Simulation summary

Formula  Space group  System  Functional  Remark  Result
lithium superoxide  Pbca  -  HSE12s  -  calculated E_g (direct) 2.099 eV
Ca2MgS3  P-3m1  (10-10) surface, 10.1 Å film  PET-OMat-S (machine-learned potential)  -  surface formation energy 1.01 J/m2
Ag1 Cl3 Co1  Cmc2_1  atomically thin sheet, 2-layer stack  HISS  not the ground state  IP 8.14 eV
ordered Cu2ZnGeSe0.5S1.5Te2  Cm  -  DFT (r2SCAN)  -  mass per unit volume 5.465 g/cm³; nearest-neighbor distance averaged over all atoms 2.384 Å; unit-cell parameter a 11.34 Å; lattice constant b 8.142 Å; c-axis lattice parameter 8.001 Å; lattice parameter β (conventional cell) 90.11 degrees
(001)-oriented neptunium dodecaboride surface  Fm-3m  11.1 Å thick film  DFT-LDA  -  vacuum work function 5.32 eV
Ba3Mg2  P4/mmm  -  DFT-LDA  -  electronic density of states near the Fermi level (within about 0.2 eV) 1.105 states/eV per atom
Al1 O6 Ru1 Sr1  P312  neutral oxygen vacancy, 27 atoms/cell  DFT (r2SCAN)  -  cell spin magnetic moment 5 Bohr magnetons; largest local magnetic moment (spin contribution) 0.948 Bohr magnetons
Hf1 Pt1 Te4  P-3m1  neutral tellurium vacancy (next to 3 Hf), relative to the pure elements, supercell of 24 atoms  MACE-MPA-0 (machine-learned potential)  doubtful: it includes the strain energy of another functional's geometry  defect formation energy 2.77 eV
HgN2  C2/m  -  SOGGA  doubtful; without LO-TO splitting  highest optical phonon frequency at Γ 2415 cm^-1
(001)-oriented Mo2 Nb1 surface  I4/mmm  4.8 Å thick film  optPBE-vdW  -  calculated energy gap 0.00 eV
(110)-oriented tungsten(IV) oxide surface  Fm-3m  3.5 Å thick film  hybrid DFT (HSE06)  -  electronic density of states near the Fermi level (within about 0.2 eV) 0.310 states/eV per atom
(100)-oriented Ag8 Cu1 surface  P-1  9.4 Å thick film  DFT (PBEsol)  -  surface formation energy 1.24 J/m2
(0001)-oriented cobalt metal surface  P6/mmm  10.4 Å thick film  hybrid DFT (HSE06)  -  total magnetic moment per atom 1.95 μB per atom
Rh4 Ru1 V3  Amm2  neutral vanadium vacancy (site 1 of 3), 32 atoms/cell  DFT (r2SCAN)  -  average displacement of first-nearest-neighbor atoms away from the defect site -0.023 Å; maximum atomic displacement in the host lattice 0.085 Å
Y6RhZn5  Cmmm  -  HISS  -  electronic density of states near the Fermi level (within about 0.4 eV) 0.485 states/eV per atom
C5 Hf3 Nb1 V1  Imm2  -  rev-vdW-DF2  -  electronic density of states near the Fermi level (within about 0.2 eV) 0.309 states/eV per atom